compound	space group	case	theory	remark	result	experiment
orthorhombic ClGeI	No. 62	-	rev-vdW-DF2	-	magnetic moment per atom 0.00 μB/atom	-
orthorhombic B2CsO6Ta	No. 31	-	r2SCAN meta-GGA	-	ΔHf -2.79 eV/atom	-
GaVO2(OH)2	C2/m	-	r²SCAN+rVV10	-	ΔHf -1.91 eV/atom	-
orthorhombic CaO6Ta3	No. 71	-	r2SCAN meta-GGA	-	minimum plasma frequency over polarization directions 1.08 eV; principal plasma energy ratio ħω_p,mid/ħω_p,max 0.60; solar-weighted absorptance of a planar surface 70 %; visible light transmission (VLT) at 200 nm film thickness 3 %; plasmonic quality factor −ε1/ε2 at 555 nm 0.00; R at 555 nm 18 %	-
orthorhombic Ba3Cu2KLi2Po2Te6	No. 35	-	r2SCAN meta-GGA	-	ΔHf -1.13 eV/atom	-
tetragonal Ir3Ti4	No. 139	-	r2SCAN meta-GGA	the magnetic order is undecided	magnetic moment per atom 0.10 μB/atom	-
orthorhombic AsRhSe	No. 61	-	r²SCAN+rVV10 with the gap of HSE06, with independent particles	-	k_film(365 nm) 2.79; refractive index n of the film at 365 nm 4.01	-
La3Si6N11	P4bm	-	r2SCAN meta-GGA	-	ΔHf -1.53 eV/atom	-
monoclinic CaGe3Se4	No. 8	-	B3LYP	-	volume 27.6 Å³/atom	-
cubic Mn3Ti	No. 225	-	r2SCAN meta-GGA	-	maximum local magnetic moment 3.73 Bohr magnetons; μ0M 0.18 T; Fermi-level spin polarization magnitude 13 %	-
In4C6Te5	P3m1	(0001) surface	r²SCAN+rVV10	-	surface energy per unit area 0.14 J m⁻²	-
cubic VW3	No. 225	(221)-oriented surface	r2SCAN meta-GGA	-	workfunction 4.27 eV	-
triclinic F6NNbO	No. 2	(101)-oriented surface	r²SCAN+rVV10	-	surface energy per unit area 0.21 J m⁻²	-
Pt2B	P63/mmc	-	r2SCAN meta-GGA	-	magnetic moment per atom 0.00 μB/atom	-
ilmenite-type LiTaO3	R-3	-	HSE06 hybrid DFT	-	theoretical energy gap 6.10 eV	LiTaO3 (R3c): band gap = 4.6 eV
monoclinic AlBi2Cs3	No. 12	-	r²SCAN+rVV10	-	magnetic moment per atom 0.00 μB/atom	-
InV7O18	R32	-	r²SCAN+U	-	calculated density 2.28 g/cm^3; signed distance to the hull of all other phases (positive above) 35 meV/atom	-
rhombohedral CdS3Sn12Te10	No. 146	-	r2SCAN meta-GGA	-	bulk elastic modulus 28 GPa	-
trigonal As3Ca2GaInPt	No. 164	(10-15)-oriented surface	r²SCAN+rVV10	-	workfunction 3.91 eV	-
tetragonal Hg7Se2	No. 115	-	r²SCAN+rVV10	-	spectral bandwidth of optical hyperbolicity 0.00 eV; CIELAB chroma C*ab 2; L* 78; a* (+ red, − green) 0.00; b* 2; minimum plasma frequency over polarization directions 2.50 eV	-
BaPd2O3	I41/amd	temperature: 900, bands: hse06, carriers: electrons, doping: 19	r²SCAN's bands fitted to HSE06's (with spin-orbit coupling)	-	bandgap of the input band structure (HSE06 with SOC) 2.75 eV	-
cubic neodymium oxide fluoride (NdOF)	No. 216	-	HSE06 hybrid DFT	4f levels left out	theoretical min. direct gap 6.94 eV; theoretical Eg (with SOC) 6.86 eV	-
γ-dinickel orthosilicate	-	(111)-oriented surface	r²SCAN+U	-	surface energy per unit area 2.01 J m⁻²	-
Mg5SiO4	R-3m	-	r2SCAN meta-GGA	-	shear modulus of elasticity 103 GPa; Young's modulus E 247 GPa	-